DFT results

According to LDA, the point defect As_Se (site 1 of 2) in Cd3Se2Te (P3m1) (1 out of 18) has a substitution energy of 1.63 eV.
At the GGA-PBE level, the point defect Al_Sn (site 2 of 2) in GeO8SiSn2 (Cmm2) (1 out of 4) (remark: doubtful) shows a substitution energy of -2.13 eV.
At the GGA-PBE level, the point defect Si_Ga in AlAsGaSb (P3m1) (1 out of 9) (remark: doubtful) shows a substitution energy of 1.22 eV.
At the PBE+D3(BJ) level, the point defect S_Se (site 3 of 3) in Hf2Se3Te (P3m1) (1 out of 12) shows a substitution energy of -0.50 eV.